Computed values

Crystal	Symmetry	Method	Result
LaNI	C2/m	r2SCAN+rVV10	in-plane effective electron mass m*e,∥ 1.1 m₀; electron DOS mass mde 2.9 m₀; conduction band effective density of states Nc at room temperature 1.3e+20 cm⁻³; energy separation between the two lowest conduction bands 1.20 eV; effective hole mass 0.88 m₀; in-plane hole effective mass 0.60 m₀
PuSeI	Pmmn	r2SCAN+rVV10	in-plane effective electron mass m*e,∥ 11 m₀; electron DOS mass mde 8.7 m₀; conduction band effective density of states Nc at room temperature 6.4e+20 cm⁻³; energy separation to the next conduction band of the same spin 0.00 eV; effective hole mass 6.8 m₀; in-plane hole effective mass 4.6 m₀
AgCrO3F	C2/m	r2SCAN meta-GGA	in-plane effective electron mass m*e,∥ 7.8 m₀; electron DOS mass mde 5.3 m₀; conduction band effective density of states Nc at room temperature 3.1e+20 cm⁻³; energy separation between the two lowest conduction bands 0.01 eV; effective hole mass 3.8 m₀; in-plane hole effective mass 2.7 m₀
AgSbSCl2	Cmcm	r2SCAN+rVV10	in-plane effective electron mass m*e,∥ 0.25 m₀; electron DOS mass mde 0.83 m₀; conduction band effective density of states Nc at room temperature 1.9e+19 cm⁻³; energy separation between the two lowest conduction bands 0.78 eV; effective hole mass 1.2 m₀; in-plane hole effective mass 1.5 m₀
PuHBr4	P-1	r2SCAN+rVV10	in-plane effective electron mass m*e,∥ 6.6 m₀; electron DOS mass mde 7.0 m₀; conduction band effective density of states Nc at room temperature 4.6e+20 cm⁻³; energy separation to the next conduction band of the same spin 0.01 eV; absolute energy difference between the majority- and minority-spin conduction band edges 1.69 eV; hole density-of-states effective mass 17 m₀
Mn(OH)Cl	Pnma	r2SCAN+U+rVV10	in-plane effective electron mass m*e,∥ 0.39 m₀; electron DOS mass mde 0.39 m₀; conduction band effective density of states Nc at room temperature 6.1e+18 cm⁻³; energy separation to the next conduction band of the same spin 0.76 eV; effective hole mass 11 m₀; in-plane hole effective mass 9.2 m₀
ordered GeSe0.875S0.125	P-1	r2SCAN+rVV10	in-plane effective electron mass m*e,∥ 1.0 m₀; electron DOS mass mde 0.70 m₀; conduction band effective density of states Nc at room temperature 1.5e+19 cm⁻³; energy separation between the two lowest conduction bands 0.27 eV; effective hole mass 1.1 m₀; in-plane hole effective mass 1.5 m₀
AgI2	P-1	r2SCAN+rVV10	in-plane effective electron mass m*e,∥ 0.63 m₀; electron DOS mass mde 2.3 m₀; conduction band effective density of states Nc at room temperature 8.6e+19 cm⁻³; energy separation between the two lowest conduction bands 2.19 eV; effective hole mass 0.42 m₀; in-plane hole effective mass 0.62 m₀
Cd2At3Br	Pmm2	r2SCAN+rVV10	in-plane effective electron mass m*e,∥ 0.18 m₀; electron DOS mass mde 0.19 m₀; conduction band effective density of states Nc at room temperature 2e+18 cm⁻³; energy separation between the two lowest conduction bands 1.59 eV; effective hole mass 1.0 m₀; in-plane hole effective mass 0.71 m₀
Au(O2)Cl	C2/c	r2SCAN+rVV10	in-plane effective electron mass m*e,∥ 1.5 m₀; electron DOS mass mde 2.8 m₀; conduction band effective density of states Nc at room temperature 1.2e+20 cm⁻³; energy separation between the two lowest conduction bands 0.85 eV; effective hole mass 0.56 m₀; in-plane hole effective mass 0.44 m₀
PbC4NH5S2	P-1	r2SCAN meta-GGA	in-plane effective electron mass m*e,∥ 1.1 m₀; electron DOS mass mde 2.3 m₀; conduction band effective density of states Nc at room temperature 8.7e+19 cm⁻³; energy separation between the two lowest conduction bands 0.33 eV; effective hole mass 0.93 m₀; in-plane hole effective mass 0.76 m₀
HgTeCl	C2/m	r2SCAN+rVV10	in-plane effective electron mass m*e,∥ 0.19 m₀; electron DOS mass mde 0.36 m₀; conduction band effective density of states Nc at room temperature 5.5e+18 cm⁻³; energy separation between the two lowest conduction bands 0.98 eV; effective hole mass 0.29 m₀; in-plane hole effective mass 0.22 m₀
digallium pentatelluride (Ga2Te5)	Cmc21	r2SCAN+rVV10	in-plane effective electron mass m*e,∥ 0.29 m₀; electron DOS mass mde 0.86 m₀; conduction band effective density of states Nc at room temperature 2e+19 cm⁻³; energy separation between the two lowest conduction bands 0.00 eV; effective hole mass 0.49 m₀; in-plane hole effective mass 0.45 m₀
Ba4In2O7	Cmcm	r2SCAN+rVV10	in-plane effective electron mass m*e,∥ 0.41 m₀; electron DOS mass mde 0.45 m₀; conduction band effective density of states Nc at room temperature 7.6e+18 cm⁻³; energy separation between the two lowest conduction bands 0.69 eV; effective hole mass 2.9 m₀; in-plane hole effective mass 1.9 m₀
Ca2Bi10O17	Cm	r2SCAN+rVV10	in-plane effective electron mass m*e,∥ 0.67 m₀; electron DOS mass mde 1.0 m₀; conduction band effective density of states Nc at room temperature 2.5e+19 cm⁻³; energy separation between the two lowest conduction bands 0.41 eV; effective hole mass 13 m₀; in-plane hole effective mass 8.9 m₀
WMoTe4	Cmm2	r2SCAN+rVV10	in-plane effective electron mass m*e,∥ 0.78 m₀; electron DOS mass mde 1.8 m₀; conduction band effective density of states Nc at room temperature 6.3e+19 cm⁻³; energy separation between the two lowest conduction bands 0.04 eV; effective hole mass 1.1 m₀; in-plane hole effective mass 0.90 m₀
GaGeCl	Cmcm	r2SCAN+rVV10	in-plane effective electron mass m*e,∥ 0.13 m₀; electron DOS mass mde 0.27 m₀; conduction band effective density of states Nc at room temperature 3.6e+18 cm⁻³; energy separation between the two lowest conduction bands 0.01 eV; effective hole mass 0.17 m₀; in-plane hole effective mass 0.12 m₀
ordered Hg0.5Cd0.5ReO4	C2/m	r2SCAN+rVV10	in-plane effective electron mass m*e,∥ 3.5 m₀; electron DOS mass mde 3.2 m₀; conduction band effective density of states Nc at room temperature 1.4e+20 cm⁻³; energy separation between the two lowest conduction bands 0.00 eV; effective hole mass 3.7 m₀; in-plane hole effective mass 2.5 m₀
AlO(OH)	Cmc21	r2SCAN+rVV10	in-plane effective electron mass m*e,∥ 0.46 m₀; electron DOS mass mde 0.45 m₀; conduction band effective density of states Nc at room temperature 7.6e+18 cm⁻³; energy separation between the two lowest conduction bands 3.51 eV; effective hole mass 1.2 m₀; in-plane hole effective mass 0.83 m₀
Al2Se2S	C2/m	r2SCAN+rVV10	in-plane effective electron mass m*e,∥ 0.40 m₀; electron DOS mass mde 1.6 m₀; conduction band effective density of states Nc at room temperature 5.2e+19 cm⁻³; energy separation between the two lowest conduction bands 1.21 eV; effective hole mass 1.2 m₀; in-plane hole effective mass 1.8 m₀
AuCrO4	P21/m	r2SCAN+U	in-plane effective electron mass m*e,∥ 0.41 m₀; electron DOS mass mde 8.4 m₀; conduction band effective density of states Nc at room temperature 6.1e+20 cm⁻³; energy separation to the next conduction band of the same spin 0.00 eV; effective hole mass 0.60 m₀; in-plane hole effective mass 0.40 m₀
C6H17Ag2N3O5S2	P21	r2SCAN+rVV10	in-plane effective electron mass m*e,∥ 0.82 m₀; electron DOS mass mde 2.9 m₀; conduction band effective density of states Nc at room temperature 1.3e+20 cm⁻³; energy separation between the two lowest conduction bands 0.25 eV; effective hole mass 9.5 m₀; in-plane hole effective mass 6.3 m₀
In2Cr3F8	P-1	r2SCAN+U+rVV10	in-plane effective electron mass m*e,∥ 1.1 m₀; electron DOS mass mde 3.3 m₀; conduction band effective density of states Nc at room temperature 1.5e+20 cm⁻³; energy separation to the next conduction band of the same spin 0.01 eV; hole density-of-states effective mass 22 m₀; effective density of states for holes at room temperature 2.6e+21 cm⁻³
antimony orthophosphate (SbPO4)	P21/m	r2SCAN+rVV10	in-plane effective electron mass m*e,∥ 3.3 m₀; electron DOS mass mde 3.3 m₀; conduction band effective density of states Nc at room temperature 1.5e+20 cm⁻³; energy separation between the two lowest conduction bands 0.03 eV; effective hole mass 0.99 m₀; in-plane hole effective mass 1.1 m₀